Computed values

chalcopyrite lithium indium telluride
functional: HSE06
calculated energy band gap: 2.29 eV
observed: band gap = 1.46 eV (chalcopyrite)

tetragonal CaSc₂F₈ [#121]
functional: r2SCAN
cell volume per atom: 13.1 Å^3/atom

Mn2Be3B2 [C2/m]
functional: r2SCAN
compression modulus: 168 GPa

PbSb2O6-type calcium metaantimonate
functional: G0W0 from r2SCAN (with r2SCAN's spin-orbit coupling added)
calculated direct QP gap (G₀W₀+SOC): 5.93 eV
calculated energy difference between the lowest direct and fundamental quasiparticle gaps (G₀W₀ including spin–orbit coupling): 0.33 eV

KIO2F2 [Pca21]
functional: diffusion Monte Carlo on cohesion (with LDA's fixed nodes, against r2SCAN)
DMC correction to E_coh: -0.12 eV per atom

cubic ZrNi₄Sn [#216]
functional: r2SCAN
calculated energy band gap: 0.00 eV

Tl2Sn2S5 [C2/c], (10-1) surface
functional: r2SCAN+rVV10
surface energy per unit area: 0.36 J m-2

CdS2O3·2H2O [P21/c]
functional: r2SCAN+rVV10
magnetic moment per atom: 0.00 μB/atom